tetragonal Ta<sub>2</sub>ZnGa<sub>5</sub> (P-4m2), spin-orbit: if heavy; Ziman's formula (on r2SCAN's electron-phonon coupling, with PBEsol's spin-orbit correction); relative increase in electron-phonon resistivity with temperature at 300 K in r²SCAN (spin-orbit correction included, if any) 0.362 % per K
ScHfN2 (P4/nmm), spin-orbit: if heavy; Ziman's formula (on r2SCAN's electron-phonon coupling, with PBEsol's spin-orbit correction); relative increase in electron-phonon resistivity with temperature at 300 K in r²SCAN (spin-orbit correction included, if any) 0.455 % per K
tetragonal Sc<sub>2</sub>HfTaCN<sub>3</sub> (P4mm), spin-orbit: if heavy; Ziman's formula (on r2SCAN's electron-phonon coupling, with PBEsol's spin-orbit correction); relative increase in electron-phonon resistivity with temperature at 300 K in r²SCAN (spin-orbit correction included, if any) 0.425 % per K
ScHfPd6 (Fm-3m), spin-orbit: if heavy; Ziman's formula (on r2SCAN's electron-phonon coupling, with PBEsol's spin-orbit correction); relative increase in electron-phonon resistivity with temperature at 300 K in r²SCAN (spin-orbit correction included, if any) 0.361 % per K
hexagonal Ir<sub>2</sub>B (P6<sub>3</sub>/mmc); Ziman's formula (on r2SCAN's electron-phonon coupling, with PBEsol's spin-orbit correction); relative increase in electron-phonon resistivity with temperature at 300 K in r²SCAN (spin-orbit correction included, if any) 0.366 % per K
orthorhombic Hf<sub>3</sub>GaN (Cmcm), spin-orbit: if heavy; Ziman's formula (on r2SCAN's electron-phonon coupling, with PBEsol's spin-orbit correction); relative increase in electron-phonon resistivity with temperature at 300 K in r²SCAN (spin-orbit correction included, if any) 0.372 % per K
tetragonal Ac<sub>4</sub>Mg<sub>3</sub>Cd<sub>5</sub>Al<sub>8</sub> (P-4m2), spin-orbit: if heavy; Ziman's formula (on r2SCAN's electron-phonon coupling, with PBEsol's spin-orbit correction); relative increase in electron-phonon resistivity with temperature at 300 K in r²SCAN (spin-orbit correction included, if any) 0.365 % per K
tetragonal Ta<sub>3</sub>Ga<sub>2</sub> (P4/mbm), spin-orbit: if heavy; Ziman's formula (on r2SCAN's electron-phonon coupling, with PBEsol's spin-orbit correction); relative increase in electron-phonon resistivity with temperature at 300 K in r²SCAN (spin-orbit correction included, if any) 0.359 % per K
tetragonal MoReAl<sub>2</sub>Si<sub>2</sub> (P4mm), spin-orbit: if heavy; Ziman's formula (on r2SCAN's electron-phonon coupling, with PBEsol's spin-orbit correction); relative increase in electron-phonon resistivity with temperature at 300 K in r²SCAN (spin-orbit correction included, if any) 0.384 % per K
potarite (PdHg), spin-orbit: if heavy; Ziman's formula (on r2SCAN's electron-phonon coupling, with PBEsol's spin-orbit correction); relative increase in electron-phonon resistivity with temperature at 300 K in r²SCAN (spin-orbit correction included, if any) 0.343 % per K
hexagonal Th<sub>5</sub>Sn<sub>3</sub>B (P6<sub>3</sub>/mcm), spin-orbit: if heavy; Ziman's formula (on r2SCAN's electron-phonon coupling, with PBEsol's spin-orbit correction); relative increase in electron-phonon resistivity with temperature at 300 K in r²SCAN (spin-orbit correction included, if any) 0.352 % per K
rhombohedral Ta<sub>3</sub>Ru<sub>2</sub> (R-3m), spin-orbit: if heavy; Ziman's formula (on r2SCAN's electron-phonon coupling, with PBEsol's spin-orbit correction); relative increase in electron-phonon resistivity with temperature at 300 K in r²SCAN (spin-orbit correction included, if any) 0.357 % per K
tetragonal Sc<sub>5</sub>Bi<sub>4</sub>Te (I4/m); Ziman's formula (on r2SCAN's electron-phonon coupling, with PBEsol's spin-orbit correction); relative increase in electron-phonon resistivity with temperature at 300 K in r²SCAN (spin-orbit correction included, if any) 0.362 % per K
rhombohedral LuHf<sub>2</sub>B<sub>2</sub>N<sub>2</sub> (R-3m), spin-orbit: if heavy; Ziman's formula (on r2SCAN's electron-phonon coupling, with PBEsol's spin-orbit correction); relative increase in electron-phonon resistivity with temperature at 300 K in r²SCAN (spin-orbit correction included, if any) 0.470 % per K
rhombohedral Sc<sub>2</sub>PbC (R-3m), spin-orbit: if heavy; Ziman's formula (on r2SCAN's electron-phonon coupling, with PBEsol's spin-orbit correction); relative increase in electron-phonon resistivity with temperature at 300 K in r²SCAN (spin-orbit correction included, if any) 0.370 % per K
Th3PaC4 (R-3m), spin-orbit: if heavy; Ziman's formula (on r2SCAN's electron-phonon coupling, with PBEsol's spin-orbit correction); relative increase in electron-phonon resistivity with temperature at 300 K in r²SCAN (spin-orbit correction included, if any) 0.419 % per K